Computed values

formula  space group  functional  result
LiCaBiCl₆  P3̄1c  r²SCAN+rVV10  nearest-neighbour bond length d(Li–Cl) 2.65 Å; nearest-neighbour bond length d(Bi–Cl) 2.72 Å; nearest-neighbour bond length d(Ca–Cl) 2.72 Å
Tl₃Y₃NpSe₈  R3̄m  r²SCAN+rVV10  nearest-neighbour bond length d(Np–Se) 2.84 Å; nearest-neighbour bond length d(Y–Se) 2.86 Å; nearest-neighbour bond length d(Tl–Se) 3.29 Å
C₉H₁₂O₅  P1̄  r²SCAN+rVV10  nearest-neighbour bond length d(H–O) 1.01 Å; nearest-neighbour bond length d(C–H) 1.09 Å; nearest-neighbour bond length d(C–O) 1.21 Å
ordered In₀.₁₈₇₅Ga₀.₇₅Al₀.₀₆₂₅  P4/mmm  DFT-r2SCAN  nearest-neighbour bond length d(Ga–Al) 2.81 Å; nearest-neighbour spacing d(Ga–Ga) 2.81 Å; nearest-neighbour bond length d(In–Ga) 2.81 Å